IrPt2Ni3Al6 [P4mm] by rev-vdW-DF2 → density of states within about 0.4 eV of the Fermi level 0.388 states/eV per atom
Hf2Ta4Si3Ge [Amm2] by GGA-PBEsol → density of states within about 0.4 eV of the Fermi level 0.304 states/eV per atom, shear modulus (Hill average) 124.5 GPa, Young's modulus (Hill average) 308.4 GPa, highest zone-centre vibration of the computed cell 457.0 cm⁻¹, energy of mixing from HfTa2Si2 and HfTa2Ge2 in the P4/mbm structure -0.111 meV/atom, Poisson's ratio (Hill average) 0.238
C15 TiCo2 [Fd-3m], Ta substituting for Co, 1 in 16 by r2SCAN meta-GGA → density of states within about 0.4 eV of the Fermi level 1.298 states/eV per atom
La2MnPt3As4 [P-4m2], neutral La vacancy, 30-atom cell by r2SCAN meta-GGA (remark: not the ground state) → density of states within about 0.4 eV of the Fermi level 0.307 states/eV per atom, spin polarisation near the Fermi level -2.26 %, net spin moment of the cell 12.51 μB, largest spin moment on one atom 3.958 μB
La2MnIr3P4 [P-4m2] by HSE06 hybrid DFT → density of states within about 0.4 eV of the Fermi level 0.324 states/eV per atom
α-FeMoO4, Co at the Fe position (Co(Fe)) (site 1 of 2), 1/4 substitution by r2SCAN meta-GGA (remark: doubtful: the average over energy may be far from the value at the Fermi level itself, and can even change the other way) → density of states within about 0.4 eV of the Fermi level 0.287 states/eV per atom, spin polarisation near the Fermi level -99.89 %
La2Zn5Sn [P21/m], neutral Zn-on-Sn antisite, 32-atom cell by GGA-PBEsol → density of states within about 0.4 eV of the Fermi level 0.556 states/eV per atom
La10In3Sb3 [P-62m] by HISS → density of states within about 0.4 eV of the Fermi level 0.803 states/eV per atom
Sc2Ni12P7 [P-6], neutral P vacancy (3-fold site), 42-atom cell by GGA-PBEsol → density of states within about 0.4 eV of the Fermi level 0.558 states/eV per atom
Hf4Mn [I4/m], neutral Hf antisite on the Mn site (Hf(Mn)), 25-atom host supercell by GGA-PBEsol → density of states within about 0.4 eV of the Fermi level 1.067 states/eV per atom
Ta2MoGa [P4/mmm], Sn at the Ga position (Sn(Ga)), 1/8 substitution by rev-vdW-DF2 → density of states within about 0.4 eV of the Fermi level 0.594 states/eV per atom
Sc5Sn2Sb [I4/mcm], neutral Sb antisite on the Sc site (Sb(Sc)) (14-fold site), 32-atom host supercell by r²SCAN+SOC (remark: doubtful: the average over energy may be far from the value at the Fermi level itself, and can even change the other way) → density of states within about 0.4 eV of the Fermi level 0.926 states/eV per atom
CaNi2Ga [C2/m], Ti at the Ca position (Ti(Ca)) (20-fold site), 1/9 substitution by GGA-PBEsol → density of states within about 0.4 eV of the Fermi level 0.614 states/eV per atom, spin polarisation near the Fermi level 6.48 %, net spin moment of the cell 0.890 μB, largest spin moment on one atom 0.692 μB
ZrFe6P4 [P-6m2], neutral P vacancy (V(P)) (6-fold site), 33-atom host supercell by MS0 (remark: doubtful) → density of states within about 0.4 eV of the Fermi level 0.379 states/eV per atom, spin polarisation near the Fermi level 4.05 %, net spin moment of the cell 6.628 μB, largest spin moment on one atom 1.347 μB
NbW4S10 [Cm], neutral S vacancy (V(S)) (site 6 of 10), 30-atom host supercell by rVV10 → density of states within about 0.4 eV of the Fermi level 0.285 states/eV per atom
Ti4AuZnC2 [P-6m2], B substituting for C, 1 in 8 by BEEF-vdW → density of states within about 0.4 eV of the Fermi level 0.765 states/eV per atom
NbSe2 [P6_3/mmc] by rev-vdW-DF2 → density of states within about 0.4 eV of the Fermi level 0.626 states/eV per atom
NiAg2CuO4 [P2/m], neutral Cu self-interstitial (Cu(i)), 32-atom host supercell by r2SCAN meta-GGA → density of states within about 0.4 eV of the Fermi level 0.310 states/eV per atom, spin polarisation near the Fermi level 31.74 %, net spin moment of the cell 8.632 μB, largest spin moment on one atom 0.949 μB
La2RhAs2 [P6_3/mmc] by r2SCAN meta-GGA → density of states within about 0.4 eV of the Fermi level 0.579 states/eV per atom
SrCa3Ag8Al8 [I4mm] by HSE06 hybrid DFT → density of states within about 0.4 eV of the Fermi level 0.425 states/eV per atom, energy of mixing from SrAg2Al2 and CaAg2Al2 in the P4/nmm structure 0.504 meV/atom
AgTlO2 [R-3m] by GGA-PBEsol → density of states within about 0.4 eV of the Fermi level 0.280 states/eV per atom, shear modulus (Hill average) 19.35 GPa, Young's modulus (Hill average) 54.62 GPa, elastic constant C11 122.0 GPa, elastic constant C12 69.39 GPa, elastic constant C13 85.52 GPa
Ti2WGe2 [P4/mbm] by DFT-LDA → density of states within about 0.4 eV of the Fermi level 0.464 states/eV per atom
CaMg6Y2 [P-31m], neutral Ca vacancy (V(Ca)), 54-atom host supercell by HSE06 hybrid DFT → density of states within about 0.4 eV of the Fermi level 0.677 states/eV per atom
V3B2 [P4/mbm], In at the vanadium position (In(V)) (6-fold site), 1/18 substitution by GGA-PBEsol → density of states within about 0.4 eV of the Fermi level 0.451 states/eV per atom